DFT results

| compound | space group | system | theory | remark | result |
|---|---|---|---|---|---|
| Mo5Si3 | I4/mcm | (100) surface, outer planes as cut: Mo2/Mo2Si2/Mo2/Si2 at depths of 0.0/0.7/1.5/2.4 Å, axes: 9.7 × 9.7 × 4.9 Å | rev-vdW-DF2 | not checked against measurements | surface formation energy (at mid-range chemical potentials) 3.11 J/m^2; surface formation energy (Si-poor limit) 3.09 J/m^2; surface formation energy (Si-rich limit) 3.14 J/m^2 |
| a free-standing (001) film of 6 cation layers cut from monoclinic (P21/c) ZrO2 | - | at -1.5% biaxial strain, bare | r2SCAN+rVV10 | not checked against measurements | surface formation energy (mean of both faces, relative to the equally strained crystal) 1.75 J/m^2; energy difference ΔE relative to the undeformed monoclinic (P21/c) bulk crystal 496.4 meV per cation; energy of the corresponding bulk at the same strain with respect to unstrained monoclinic (P21/c) bulk 21.0 meV per cation; absolute vacuum-level difference between the two surfaces 0.00 eV |
| cubic AlMo3 | Pm-3n, No. 223 | (110) surface plane, outer planes as cut: Mo2/Mo2/Al2/Mo2 at depths of 0.0/0.9/1.8/2.6 Å | RPBE//rev-vdW-DF2 | not checked against measurements | surface formation energy (at mid-range chemical potentials) 3.23 J/m^2 |
| orthorhombic HfSi (hafnium monosilicide) | Pnma, No. 62 | (111) surface plane, outer planes as cut: Si/Hf/Hf/Si at depths of 0.0/0.3/0.6/0.9 Å, axes: 6.9 × 3.8 × 5.2 Å | optB88-vdW//rev-vdW-DF2 | not checked against measurements | surface formation energy 2.23 J/m^2 |
| a free-standing (110) film of 2 cation layers cut from polar orthorhombic (Pmn21) HfO2 | - | indexed on a 3.4 × 5.1 × 3.8 Å cell, bare | LDA on r2SCAN+rVV10 geometries | not checked against measurements | surface formation energy (mean of both faces) 1.55 J/m^2; relative energy with the bulk monoclinic (P21/c) phase set to zero 1230.5 meV per cation; total energy of the corresponding bulk phase relative to the bulk m-phase (P21/c) 101.0 meV per cation; absolute vacuum-level difference between the two surfaces 0.00 eV |
| a free-standing (001) film of 8 cation layers cut from polar orthorhombic (Pca21) Hf0.5Zr0.5O2 | - | polar axis c, Hf and Zr in alternate planes, with 1 × (OH⁻ added on the positive face and H⁺ added on the negative face) per 26 Å² cell | LDA on r2SCAN+rVV10 geometries | not checked against measurements | surface formation energy (mean of both faces, relative to the crystal and free H2O at 0 K) 1.30 J/m^2; energy with respect to the bulk monoclinic (P21/c) phase and isolated H2O at 0 K 312.3 meV per cation; total energy of the corresponding bulk phase relative to the bulk m-phase (P21/c) 43.9 meV per cation |
| a free-standing (0001) film of 2 cation layers cut from wurtzite (P63mc) ZnO | - | 2×2 cell, with 2 × (OH⁻ added on the positive face and H⁺ added on the negative face) per 36 Å² cell | one-shot HSE06 on r2SCAN+rVV10 orbitals and geometries | not checked against measurements | surface formation energy (mean of both faces, relative to the crystal and free H2O at 0 K) 0.42 J/m^2; energy relative to bulk wurtzite (P63mc) and isolated H2O at 0 K 236.0 meV per cation |
| hexagonal Pd2Si (palladium silicide) | P-62m, No. 189 | (10-10) surface plane, outer planes as cut: Pd/Si/Pd/Pd2Si at depths of 0.0/0.3/0.7/2.2 Å | r2SCAN+rVV10//rev-vdW-DF2 | not checked against measurements | surface formation energy 1.86 J/m^2 |